bismuth tantalum oxide (Bi₃TaO₇) [C222₁], tungsten substitutional on tantalum, substituted fraction x = 1/4; r2SCAN; total magnetization of the cell 1 μ_B
intermetallic SrCa₂LaIr [P2/m], iron substitutional on iridium, substituted fraction x = 1/6; r2SCAN+rVV10 (remark: doubtful); total magnetization of the cell 3.193 μ_B
chalcopyrite AgAlS2 [I-42d], Rh substituting for Al, 1 in 8; LDA; total magnetization of the cell 2 μ_B; maximum local spin moment 1.022 μ_B
3R beta-CuCNS [R3m], Sb substituting for C, 1 in 8; PBEsol (remark: doubtful: the moment doesn't fit the electron count, so bands are partly filled on this k-mesh); total magnetization of the cell 0.850 μ_B; maximum local spin moment 0.299 μ_B
platinum vanadium telluride (PtV₂Te₆), neutral platinum on the vanadium site in a sheet, simulation box of 27 atoms; PBEsol (remark: doubtful); total magnetization of the cell 0.000 μ_B
monoclinic O₂Zr, ruthenium substitutional on zirconium, x_Ru = 6.25%; r2SCAN; total magnetization of the cell 2 μ_B; maximum local spin moment 1.259 μ_B
manganese zinc iron oxide (MnZnFe₄O₈) [F-43m], neutral oxygen vacancy (next to 3 Fe and 1 Zn), simulation box of 28 atoms; HISS; total magnetization of the cell 18 μ_B; maximum local spin moment 4.120 μ_B
GdTaO4 [P2/c], C substituting for O (3-fold site), 6.25% C; PBEsol; total magnetization of the cell 30 μ_B; maximum local spin moment 6.892 μ_B
O₃SiZn ilmenite, tantalum substitutional on zinc, substituted fraction x = 1/8; MGGAC; total magnetization of the cell 3.007 μ_B; maximum local spin moment 1.774 μ_B
LiFeO3 [R-3], neutral Li-on-Fe antisite, 40-atom cell; r2SCAN; total magnetization of the cell 3 μ_B; maximum local spin moment 2.453 μ_B
β-MgMoO₄ [C2/m], gold substitutional on magnesium (site 2 of 2), substituted fraction x = 1/4; EV93; total magnetization of the cell 1 μ_B; maximum local spin moment 0.525 μ_B
I₆Li₂Te, neutral tellurium vacancy in a sheet, simulation box of 63 atoms; LDA; total magnetization of the cell 2 μ_B; maximum local spin moment 0.323 μ_B